First-principles data

[RPBE//r2SCAN+rVV10] Cl-terminated Ge(001)-(2×1), reaction H2(g) + Cl* → H* + HCl(g) (exchange with a surface group; the two bonds swap partners) at a surface Ge atom, periodic surface cell, 2.56 nm² (remark: not checked against measurements): activation barrier (from the adsorbed state) = 2.05 eV, transition-state energy (relative to the separated reactants) = 2.06 eV, reverse barrier (from the adsorbed products) = 1.17 eV
[HSE06 on r2SCAN+rVV10 geometries] WS2/MoS2/WS2 trilayer with AbA BcB AbA stacking (bottom to top), sites labeled bottom to top, uppercase for anions and lowercase for cations, strained to the same lattice parameter (remark: not checked against measurements): valence band maximum relative to the vacuum above (at Γ) = -5.691 eV, share of the valence band maximum on layer 1 from the bottom = 25 %, share of the valence band maximum on layer 2 from the bottom = 50 %, share of the valence band maximum on layer 3 from the bottom = 25 %, conduction band minimum relative to the vacuum above (at K) = -4.162 eV, share of the conduction band minimum on layer 1 from the bottom = 0.00 %
[ωB97M-V//r2SCAN+rVV10] OH-covered amorphous InGaZnO4 (6.9 nm⁻²), etch step HF(g) → F (on 1 Ga) + H (on 1 O) (HF splitting its H-F bond, starting over Ga and O), 1.16 nm^2 surface supercell (remark: not checked against measurements; one patch of a glass that a learned potential made; the surface is metastable, as it has a lower form): activation barrier (from the adsorbed state) = 0.34 eV, transition-state energy (relative to the separated reactants) = -0.41 eV, reverse barrier = 0.47 eV
[HSE06 on r2SCAN geometries] a-In-Ga-O (cation ratio In:Ga = 1:2), O atom (neighbours Ga at 1.88 Å (which has 4 O), Ga at 2.08 Å (5 O), In at 2.22 Å (5 O), In at 2.35 Å (6 O); 2.41 Å from the defect) at an O vacancy (charge +1; the missing O was bonded to 1 In and 2 Ga; nearest metals Ga at 1.5 Å, Ga at 1.9 Å, In at 2.4 Å, Ga at 3.5 Å and Ga at 3.5 Å) (remark: not checked against measurements; a learned potential made the glass; this form is never the stable one in HSE06): isotropic ¹⁷O hyperfine coupling = -39.0 MHz, principal ¹⁷O hyperfine value (smallest in size) = -26.9 MHz, principal ¹⁷O hyperfine value (middle in size) = -27.2 MHz, principal ¹⁷O hyperfine value (largest in size) = -62.8 MHz
[r2SCAN+rVV10] one Fe atom on suspended single-layer h-BN with a 21.8° tilt GB made of 5-7 rings, B-B bonded, deposited from above, final relaxed position, 96 atoms in the periodic sheet (remark: the cell has a second, opposite boundary): highest filled level relative to the vacuum (on the atom's side) = -4.08 eV, lowest empty level relative to the vacuum (on the atom's side) = -2.47 eV
[ωB97X-D3(BJ)] gaseous CuH, name: copper monohydride: Hirshfeld charge on the Cu atom = 0.20 e, Hirshfeld charge on the H atom = -0.20 e
[HSE06 on r2SCAN geometries] a-In-Ga-O (cation ratio In:Ga = 1:1), O atom (bonded to 3 Ga; 3.48 Å from the defect) at an O vacancy holding two H (charge +2; as one H on metal and a hydroxyl; the missing O was bonded to 1 In and 2 Ga; nearest metals In at 2.0 Å, Ga at 2.2 Å, Ga at 2.2 Å, Ga at 3.2 Å and In at 3.3 Å) (remark: such values missed their lab check; a learned potential made the glass; the structure isn't a minimum in HSE06): quadrupole coupling C_Q of ¹⁷O = 6.17 MHz
[RPBE//r2SCAN+rVV10] Cl-terminated Si(001)-(2×1), reaction Ge2H6(g) + Cl* → GeH3* + GeH3Cl(g) (exchange with a surface group; the two bonds swap partners) at a surface Ge atom next to Si, periodic surface cell, 2.36 nm² (remark: not checked against measurements; a lower path may exist): activation barrier (from the adsorbed state) = 2.88 eV, transition-state energy (relative to the separated reactants) = 3.04 eV, reverse barrier (from the adsorbed products) = 1.96 eV
[B2GP-PLYP-D3(BJ)//ωB97X-D3(BJ)] HfF2(OH)⁻ formation by electron attachment to gas-phase HfF3(OH) with loss of a neutral fluorine atom (remark: not checked against measurements): thermochemical threshold energy at 0 K = 5.98 eV
[r2SCAN-D4//ωB97X-D3(BJ)] RhCl(PF3) + SiH2Cl2 → Rh(SiH2Cl)Cl2(PF3) (gas phase, oxidative addition) (remark: the same calculation in ωB97M-V missed its lab check on transition metals' reaction enthalpies): reaction enthalpy at 298 K = -139.7 kJ/mol
[HSE06] YZnGa in No. 194, cell and coordinates from the r²SCAN meta-GGA: ballistic conductance per area (across the (0001) plane) = 0.239 ×10¹⁵ S/m², ballistic conductance per area (across the (10-10) plane) = 0.362 ×10¹⁵ S/m², ballistic conductance per area (across the (11-20) plane) = 0.373 ×10¹⁵ S/m², ballistic conductance per area (across the (10-11) plane) = 0.365 ×10¹⁵ S/m²
[PBE0-D3(BJ)//ωB97X-D3(BJ)] gas-phase dissociative electron attachment e⁻ + Ge(CH2SiMe3)Cl3 → GeCl3⁻ + CH2SiMe3 (remark: not checked against measurements): thermochemical threshold energy at 0 K = -0.41 eV
[transition-state theory with Eckart tunneling on ωB97M-V//ωB97X-D3(BJ)] the gas-phase silylation SiH3N(CH3)2 + SiH4 → CH3N(CH3)SiH2SiH3 + H2 (remark: not checked against measurements): log10 of the rate constant in cm³ molecule⁻¹ s⁻¹ (100 °C, high-pressure limit) = -46.3, log10 of the rate constant in cm³ molecule⁻¹ s⁻¹ (200 °C, high-pressure limit) = -39.5, log10 of the rate constant in cm³ molecule⁻¹ s⁻¹ (300 °C, high-pressure limit) = -35.0, log10 of the rate constant in cm³ molecule⁻¹ s⁻¹ (400 °C, high-pressure limit) = -31.8
[PBE0-D3(BJ)//ωB97X-D3(BJ)] gas-phase dissociative electron attachment e⁻ + HfCp2(OMe)2 → HfCp(OMe)2⁻ + Cp (remark: not checked against measurements): thermochemical threshold energy at 0 K = 3.52 eV
[transition-state theory on PBEsol with r2SCAN+rVV10's prefactor] Mo monomer on Pt(100) (remark: the same calculation in r2SCAN+rVV10 missed its lab check on barriers; the adatom is metastable, as it's lower once it enters or rearranges the surface; the prefactor is assumed, and may be tenfold off; only a scale, as the barrier is under 3 kT): rate per path of exchange with a surface atom (250 °C) = 6e+11 s⁻¹, rate per path of exchange with a surface atom (400 °C) = 9.8e+11 s⁻¹
[harmonic transition-state theory on RPBE//rev-vdW-DF2] Mo(NH)I(ad) → Mo(NH)(ad) + I(ad) on β-Mo2N(001) (Mo/N-terminated) (remark: the program warned about an electronic state): log10 of the forward rate constant in s⁻¹ (200 °C) = 7.0, log10 of the forward rate constant in s⁻¹ (300 °C) = 8.0, log10 of the forward rate constant in s⁻¹ (400 °C) = 8.7, log10 of the backward rate constant in s⁻¹ (300 °C, per site at unit coverages) = 11.7
[r2SCAN ΔSCF on HSE06 geometries] Si3N4 on the polar faces of Al0.25Ga0.75N, N atom (bonded to 3 Si at 1.61 to 1.73 Å; 3.4 Å from the defect's centre; 5.6 Å into the amorphous Si3N4 from the interface at the N face (000-1) of Al0.25Ga0.75N) at an N vacancy (charge 0; spin moment 1 μB; 3.4 Å into the amorphous Si3N4 from the interface at the metal face (0001) of Al0.25Ga0.75N) in a stack (remark: atoms' shifts narrowly missed their lab check; one small model of the interface; the mean of any spin-split line): core-level N 1s binding-energy shift (relative to the same atom without the defect) = -0.56 eV
[r²SCAN] interstitial H near the interface of monoclinic HfO2(001) on amorphous SiO2, 3.4 Å into the amorphous SiO2 from interface 2, bonded to 1 O at charge +1, bonded to 1 Si at charge -1 (remark: one site in one model; its depth differs with its charge; the same calculation in HSE06 missed its lab check): transition level above valence band of monoclinic HfO2 (+1/-1) = 3.25 eV
[HSE06] alpha-quartz SiO2 in P3221, vacancy of O next to a vacancy of Si, charge +1, spin 1/2, about C1 symmetry, nucleus: O with 2 Si at 1.58 to 1.62 Å, 2.39 Å from the atom with the most spin (remark: this charge is never the stable one): isotropic ¹⁷O hyperfine coupling a = -7.05 MHz, axial ¹⁷O hyperfine coupling b (A∥ = a + 2b) = -7.45 MHz, quadrupole coupling eQVzz/h of ¹⁷O = -4.94 MHz, field-gradient asymmetry η = 0.21, net spin on the atom (in its Voronoi cell) = 0.038 electrons, net s spin on the atom (in its PAW sphere) = 0.001 electrons
[r2SCAN+rVV10] In:HfO2 in the antipolar Pbca phase, 18.8 cation% In, with compensating V_O on 4.69% of O sites, σ = 0, single SQS configuration, Hf26In6O61: effective coordination number of In = 6.0, mean bond length of In = 2.181 Å, effective coordination number of Hf = 6.6, mean bond length of Hf = 2.124 Å, effective coordination number of O = 3.4, mean bond length of O = 2.133 Å
[vdW-DF2] TiCl4 on an otherwise clean Nb(110) surface, adsorbed without dissociation, 0.81/nm² (remark: the same calculation in r2SCAN+rVV10 missed its lab check): adsorption energy (negative if bound) = -2.78 eV
[transition-state theory on rev-vdW-DF2//r2SCAN+rVV10 (no better than guessing on published processes)] bare Mo(110) surface relative to amorphous Ta2O5 with 4.7 OH nm⁻², initial uptake of MoCl5 after the inhibitor pyridine (100 Pa; a full layer wherever it stays), precursor partial pressure 10 Pa (remark: this method missed its lab check on sticking probabilities; first steps on ideal surfaces, not a film's selectivity; one patch of a glass that a learned potential made; the slab has a lower form; this approach missed its lab check on selectivity; uptake on Mo(110) may be too high; uptake on Ta2O5 may be too high): log10 of the uptake rate on Mo(110) over that on Ta2O5 (250 °C) = 0.0
[HSE06-D3//r2SCAN+rVV10] C2H4 adsorbed on Cl-terminated Si(100)-(2×1) with one Cl per dimer atom, adsorbed without dissociation, 0.85/nm² (remark: not checked against measurements; at best metastable, as a reacted form is lower in r2SCAN+rVV10): adsorption energy (negative if bound) = -0.18 eV
[a collision-limit estimate on PBE0-D3(BJ)] gas-phase reaction Co(CO)2(NO)(PEt3) → Co(CO)(NO)(PEt3) + CO (remark: not checked against measurements; the functionals disagree widely): log10 of an upper bound on the high-pressure rate constant in s⁻¹ (200 °C) = 1.5, log10 of an upper bound on the high-pressure rate constant in s⁻¹ (300 °C) = 4.5, log10 of an upper bound on the high-pressure rate constant in s⁻¹ (400 °C) = 6.6
[transition-state theory on ωB97M(2)//PBE0-D3(BJ) with Lindemann falloff] gas-phase reaction Pt(CH2CHCH2)2 → PtH(CH2CHCH2) + CH2CCH2 (remark: the same calculation in ωB97M-V missed its lab check on main-group rates; the saddle lies below the separated products; a bond opens before this saddle, over an unknown barrier): log10 of an upper bound on the rate constant in s⁻¹ (300 °C, in 100 Pa of N2) = -6.2
[B3LYP-D4/C-PCM with no outer waters] [VOF2(OH)(H2O)]- (solvent: water), distorted trigonal bipyramidal, doublet: shortest bond length from V to F = 1.880 Å, longest bond length from V to F = 1.890 Å, bond length from V to oxo = 1.615 Å, bond length from V to hydroxide = 1.888 Å, bond length from V to water = 2.138 Å
[PBEsol ΔSCF on r2SCAN+rVV10 geometries] bare AlN(10-10) surface, surface Al atom (bonded to 3 N, and to O of the adsorbate; level with the adsorbate-free surface's top heavy atom; Al-N 1.80 to 1.90 Å, Al-adsorbate O 1.86 Å) beside reacted acetic acid (split into C2H3O2 (on Al) and H (on N)), θ = 1.08 nm⁻² (remark: its lab check passed, but had no case like this; its calibration, in a metal, may not carry over; other products may be lower): core-level Al 2p3/2 binding energy (from the vacuum level of the adsorbate-free surface, calibrated to one measured line) = 77.89 eV
[r2SCAN+rVV10//rev-vdW-DF2] Al(C2H5)Cl* dissociation to AlCl* + C2H5* on RuAl(100)-Al (remark: the same calculation in rev-vdW-DF2 missed its lab check): activation barrier from the adsorbed reactant = 0.96 eV
[ωB97M-V/C-PCM//B3LYP-D4] aqueous H2O2/H3O⁺ oxidation of the In-P bond in the InP model cluster In(OH)2(H2O)-PH2, microsolvated by 3 additional waters, 1 M etchant with its components preassociated, oxidation via a stepwise route (remark: this method missed its lab check; includes the metal's uptake of water; the metal may hold too few waters): Gibbs energy of the product complex relative to the separated reactants (25 °C) = -376.7 kJ/mol
[HSE06] Dy-substituted wurtzite GaN (25% cation-site substitution), σ = 0, single SQS configuration, Ga36Dy12N48 (remark: not checked against measurements): longitudinal sound speed along c at open circuit = 6.28 km/s
[ωB97M-V/SMD//B3LYP-D4 with 12 explicit outer waters] [Cr(C3H4N2)(H2O)5]³⁺ complex in water, octahedral, quartet, ligand bound by 1 ring N, protonated at ring N; ligand, in any protonation state: pyrazole: total intrinsic atomic orbital charge on the outer waters = 0.91 e
[PBEsol ΔSCF on r2SCAN+rVV10 geometries] clean C54 TiSi2(001) surface, surface Ti atom (bonded to 6 Si, and to O of the adsorbate; level with the adsorbate-free surface's top heavy atom) beside reacted N2O (split into N2 (on Ti) and O (on Si and Ti)), θ = 0.64 nm⁻² (remark: its lab check passed, but had no case like this; the thin slab distorts; the surface is metastable, as it has a lower form; its calibration, in a metal, may not carry over; other products may be lower): core-level Ti 2p3/2 binding energy (from the Fermi level, calibrated to one measured line) = 454.09 eV